First-principles data

With RPBE//r2SCAN+rVV10, we obtain for the reaction HBr(g) → HBr(surface, split or whole) on HBr/In₂O₃(111) (bixbyite phase, coverage 6.8 nm⁻², clean starting surface) (surface area of 1.78 nm² per cell) (remark: not checked against measurements; a rebuilt layer, which a real surface needn't reach) an average ΔE of reaction over the coverage range from zero to the present coverage of -1.17 eV and a ΔE_r averaged over the coverage interval starting at 5.1 nm⁻² and ending at this coverage of -0.95 eV. Calculations on the reaction HF(g) → F(surface) + 1/2 H2(g) on F-covered Mo(100) at a coverage of 7.6 F atoms/nm², starting from the clean surface (surface area of 0.79 nm² per cell) with r2SCAN+rVV10 (remark: this method missed its lab check; r2SCAN+rVV10's magnetism here may be an artefact) yield an average ΔE of reaction over the coverage range from zero to the present coverage of -1.79 eV. With rev-vdW-DF2//r2SCAN+rVV10, we obtain for the reaction S(surface) + 1/2 F2(g) → F(surface) + 1/2 S2(g) on monolayer MoS2, after replacing 8.6 S per nm² by F (1.40 nm² cell) (remark: not checked against measurements; a rebuilt layer, which a real surface needn't reach) an average ΔE of reaction over the coverage range from zero to the present coverage of -0.34 eV. Calculations on the reaction H(surface) + HF(g) → F(surface) + H2(g) on H-terminated Si(111) (one H per top Si atom) with 0.9 H per nm² replaced by F (surface area of 1.15 nm² per cell) with rev-vdW-DF2//r2SCAN+rVV10 (remark: r2SCAN+rVV10 missed its lab check on metals) yield an average ΔE of reaction over the coverage range from zero to the present coverage of -0.98 eV. Calculations on the reaction 1/2 H2(g) → H(surface) on H adsorbed on clean RuAl(110), coverage 1.0 nm⁻² (surface area of 1.00 nm² per cell) with RPBE//r2SCAN+rVV10 (remark: r2SCAN+rVV10 missed its lab check; r2SCAN+rVV10's magnetism here may be an artefact) yield an average ΔE of reaction over the coverage range from zero to the present coverage of -0.51 eV. With RPBE//r2SCAN+rVV10, we obtain for the reaction H(g) → H(surface) on H-covered Al(110) at a coverage of 26.7 H atoms/nm², starting from the clean surface (surface area of 0.90 nm² per cell) (remark: r2SCAN+rVV10 missed its lab check; a rebuilt layer, which a real surface needn't reach) an average ΔE of reaction over the coverage range from zero to the present coverage of -2.19 eV. With r2SCAN+rVV10, we obtain for the reaction OH(surface) + HF(g) → F(surface) + H2O(g) on Si0.5Ge0.5(100), with OH on each dimer's Si and H on its Ge, on alternate sides of the row, after replacing 1.6 OH per nm² by F (1.23 nm² cell) (remark: this method missed its lab check on metals; one random arrangement of the alloy) an average ΔE of reaction over the coverage range from zero to the present coverage of -0.41 eV and a ΔE_r averaged over the coverage interval starting at 0.8 nm⁻² and ending at this coverage of -0.42 eV. Calculations on the reaction O(surface) + 2 HF(g) → 2 F(surface) + H2O(g) on initially bare (110)-oriented rutile TiO₂ after replacement of 5.2 × 10¹⁴ O atoms/cm² with 2 F per atom removed (surface area of 1.15 nm² per cell) with rev-vdW-DF2//r2SCAN+rVV10 (remark: not checked against measurements; sensitive to the slab's thickness) yield an average ΔE of reaction over the coverage range from zero to the present coverage of -1.33 eV and a ΔE_r averaged over the coverage interval starting at 3.5 nm⁻² and ending at this coverage of -0.96 eV. Calculations on the reaction O(surface) + 2 HF(g) → 2 F(surface) + H2O(g) on surface obtained from fluorinated wurtzite ZnO(0001) (bridging F density 5.6 nm⁻²) by substituting 2 F per O at a density of 5.5 O nm⁻² (surface area of 1.08 nm² per cell) with r2SCAN+rVV10 (remark: not checked against measurements; the polar slab has an unscreened field) yield an average ΔE of reaction over the coverage range from zero to the present coverage of -1.79 eV and a ΔE_r averaged over the coverage interval starting at 3.7 nm⁻² and ending at this coverage of -1.79 eV. With rev-vdW-DF2//r2SCAN+rVV10, we obtain for the reaction Cl(g) → Cl(surface) on Cl adsorbed on clean TiN(100), coverage 1.4 nm⁻² (surface area of 0.71 nm² per cell) (remark: not checked against measurements) an average ΔE of reaction over the coverage range from zero to the present coverage of -3.92 eV. With RPBE//r2SCAN+rVV10, we obtain for the reaction 1/2 I2(g) → I(surface) on I-covered Cu(111) at a coverage of 13.7 I atoms/nm², starting from the clean surface (surface area of 0.66 nm² per cell) (remark: r2SCAN+rVV10 missed its lab check; a rebuilt layer, which a real surface needn't reach; r2SCAN+rVV10's magnetism here may be an artefact) an average ΔE of reaction over the coverage range from zero to the present coverage of -0.50 eV and a ΔE_r averaged over the coverage interval starting at 9.1 nm⁻² and ending at this coverage of -0.15 eV. Calculations on the reaction OH(surface) + HF(g) → F(surface) + H2O(g) on GaN(0001) with every outermost Ga singly capped (OH:H₂O = 3:1), following OH → F ligand exchange at 1.0 nm⁻² (surface area of 1.05 nm² per cell) with RPBE//r2SCAN+rVV10 (remark: not checked against measurements; the polar slab has an unscreened field; the starting surface has a lower form) yield an average ΔE of reaction over the coverage range from zero to the present coverage of -0.47 eV. Calculations on the reaction O(surface) + Br2(g) → 2 Br(surface) + 1/2 O2(g) on initially bare amorphous HfO₂ surface after substitution of 2 Br for each of 0.8 O atoms per nm² (surface area of 1.20 nm² per cell) with r2SCAN+rVV10 (remark: not checked against measurements; one patch of a glass that a learned potential made) yield an average ΔE of reaction over the coverage range from zero to the present coverage of -1.48 eV. Calculations on the reaction 1/2 Br2(g) → Br(surface) on initially clean Ge(100)-p(2×2) with buckled dimers after adsorption of 4.7 Br atoms per nm² (surface area of 1.28 nm² per cell) with r2SCAN+rVV10 (remark: this method missed its lab check on metals) yield an average ΔE of reaction over the coverage range from zero to the present coverage of -1.96 eV and a ΔE_r averaged over the coverage interval starting at 3.1 nm⁻² and ending at this coverage of -1.85 eV. Calculations on the reaction HCl(g) → HCl(surface, split or whole) on rearranged amorphous SiO₂ with free OH groups after adsorption of 0.7 HCl/nm² (surface area of 1.45 nm² per cell) with RPBE//r2SCAN+rVV10 (remark: not checked against measurements; a rebuilt layer, which a real surface needn't reach; its edge-sharing tetrahedra may be unusually reactive; one patch of a glass that a learned potential made) yield an average ΔE of reaction over the coverage range from zero to the present coverage of -1.03 eV. Calculations on the reaction F(g) → F(surface) on Ru(0001)-(2×2)-O (0.25 ML, hcp sites) after adsorption of 15.9 F/nm² (surface area of 1.01 nm² per cell) with rev-vdW-DF2//r2SCAN+rVV10 (remark: r2SCAN+rVV10 missed its lab check; a rebuilt layer, which a real surface needn't reach) yield an average ΔE of reaction over the coverage range from zero to the present coverage of -3.53 eV. With RPBE//r2SCAN+rVV10, we obtain for the reaction H2S(g) → S(surface) + H2(g) on S-covered Ni(100) at a coverage of 4.2 S atoms/nm², starting from the clean surface (surface area of 0.96 nm² per cell) (remark: r2SCAN+rVV10 missed its lab check; its electronic state is in doubt) an average ΔE of reaction over the coverage range from zero to the present coverage of -2.20 eV. Calculations on the reaction N(surface) + 3/2 Cl2(g) → 3 Cl(surface) + 1/2 N2(g) on AlN(10-10) from a bare start, with 3.2 N per nm² substituted, each by 3 Cl (surface area of 0.93 nm² per cell) with rev-vdW-DF2//r2SCAN+rVV10 (remark: not checked against measurements) yield an average ΔE of reaction over the coverage range from zero to the present coverage of -5.72 eV. With r2SCAN+rVV10, we obtain for the reaction 2 N(surface) + 3/2 O2(g) → 3 O(surface) + N2(g) on rearranged form of bare β-Si3N4(0001), after replacing 2 N by 3 O at 5.3 places per nm² (1.50 nm² cell) (remark: not checked against measurements; a rebuilt layer, which a real surface needn't reach; its edge-sharing tetrahedra may be unusually reactive; the slab may be too thin) an average ΔE of reaction over the coverage range from zero to the present coverage of -10.76 eV. Calculations on the reaction 1/2 H2(g) → H(surface) on H adsorbed on clean InP(110), coverage 8.2 nm⁻² (surface area of 1.47 nm² per cell) with HSE06//r2SCAN+rVV10 (remark: r2SCAN+rVV10 missed its lab check on metals) yield an average ΔE of reaction over the coverage range from zero to the present coverage of -0.23 eV and a ΔE_r averaged over the coverage interval starting at 5.4 nm⁻² and ending at this coverage of -0.28 eV. Calculations on the reaction OH(surface) + HCl(g) → Cl(surface) + H2O(g) on hydroxylated bixbyite Y₂O₃ (111) surface, bridging OH density 3.1 nm⁻², following replacement of 0.5 OH nm⁻² by Cl (surface area of 1.94 nm² per cell) with RPA@PBEsol//r2SCAN+rVV10 (remark: not checked against measurements) yield an average ΔE of reaction over the coverage range from zero to the present coverage of -1.06 eV. Calculations on the reaction 1/2 H2(g) → H(surface) on restructured clean β-Ga₂O₃(010) after a surface hydrogen uptake of 10.2 atoms nm⁻² (surface area of 1.37 nm² per cell) with RPBE//r2SCAN+rVV10 (remark: not checked against measurements; a rebuilt layer, which a real surface needn't reach) yield an average ΔE of reaction over the coverage range from zero to the present coverage of -0.30 eV and a ΔE_r averaged over the coverage interval starting at 7.3 nm⁻² and ending at this coverage of -0.18 eV. Calculations on the reaction HCl(g) → HCl(surface, split or whole) on hydroxylated (0001) surface of α-Al₂O₃, carrying 15.3 bridging OH per nm², with 2.9 HCl per nm² adsorbed (surface area of 1.37 nm² per cell) with (RPA+rSE)@PBEsol//r2SCAN+rVV10 (remark: not checked against measurements) yield an average ΔE of reaction over the coverage range from zero to the present coverage of -0.60 eV. Calculations on the reaction O(surface) + F2(g) → 2 F(surface) + 1/2 O2(g) on rutile SnO₂(110) fluorinated to 4.7 terminal and 4.7 bridging F/nm² and then modified by replacing 1.6 O/nm² at 2 F per O removed (surface area of 1.29 nm² per cell) with r2SCAN+rVV10 (remark: not checked against measurements; a rebuilt layer, which a real surface needn't reach; sensitive to the slab's thickness) yield an average ΔE of reaction over the coverage range from zero to the present coverage of -3.24 eV. Calculations on the reaction O(g) → O(surface) on bare 2×1-reconstructed diamond(100), dimers symmetric, following oxygen adsorption to 15.8 × 10¹⁴ cm⁻² (surface area of 1.01 nm² per cell) with HSE06//r2SCAN+rVV10 (remark: r2SCAN+rVV10 missed its lab check on metals; a rebuilt layer, which a real surface needn't reach; r2SCAN+rVV10's magnetism here may be an artefact) yield an average ΔE of reaction over the coverage range from zero to the present coverage of -5.57 eV.